DFT results

Cr₃Sn [Pm3̄n] was studied in SevenNet-0 (machine-learned potential), where its wavenumber of the lowest-lying optical phonon at the Brillouin zone centre (negative if imaginary) equals 93.88 1/cm. CoPtPd₅ [R3m] was studied in EAM (force field), where its wavenumber of the lowest-lying optical phonon at the Brillouin zone centre (negative if imaginary) equals 38.10 1/cm. Y2Ru6Al3B [P-6m2] was studied in MACE-MPA-0 (machine-learned potential), where its wavenumber of the lowest-lying optical phonon at the Brillouin zone centre (negative if imaginary) equals -72.52 1/cm. Within MACE-MPA-0 (machine-learned potential), ordered Hf₀.₅Zr₀.₅IrCoTl [P4̄m2] is found to have a wavenumber of the lowest-lying optical phonon at the Brillouin zone centre (negative if imaginary) of 64.56 1/cm. Within Stillinger-Weber (force field), Cd₂HgS₂Te [I4̄m2] is found to have a wavenumber of the lowest-lying optical phonon at the Brillouin zone centre (negative if imaginary) of 70.19 1/cm. Within PET-OMat-S (machine-learned potential), Mn₄NiGa₅ [P4/mmm] is found to have a wavenumber of the lowest-lying optical phonon at the Brillouin zone centre (negative if imaginary) of 58.36 1/cm. TaTi₂ [P6₃/mmc] was studied in MACE-MPA-0 (machine-learned potential) (remark: doubtful: it relaxed to a cell whose proportions differ from the given one's by over 8%), where its wavenumber of the lowest-lying optical phonon at the Brillouin zone centre (negative if imaginary) equals -79.23 1/cm. Within HSE06+D3, CH4 [I-43m] (at 0.5 GPa) (remark: doubtful: two programs disagree under rVV10) is found to have a wavenumber of the lowest-lying optical phonon at the Brillouin zone centre (negative if imaginary) of 175.5 1/cm. Within PET-OMat-S (machine-learned potential), Rb₂NiH₄ [I4/mmm] is found to have a wavenumber of the lowest-lying optical phonon at the Brillouin zone centre (negative if imaginary) of 66.27 1/cm. Within MACE-MPA-0 (machine-learned potential), Ca₃MgSi₆ [Pm] (remark: doubtful: it relaxed to a cell whose proportions differ from the given one's by over 8%) is found to have a wavenumber of the lowest-lying optical phonon at the Brillouin zone centre (negative if imaginary) of 41.09 1/cm. Within SevenNet-l3i5 (machine-learned potential), Nb₅W₄Co [P4/mmm] (remark: not the ground state) is found to have a wavenumber of the lowest-lying optical phonon at the Brillouin zone centre (negative if imaginary) of 41.08 1/cm. Within r2SCAN meta-GGA, Rb₄IrS₄ [C2/m] (remark: not the ground state) is found to have a wavenumber of the lowest-lying optical phonon at the Brillouin zone centre (negative if imaginary) of 46.60 1/cm.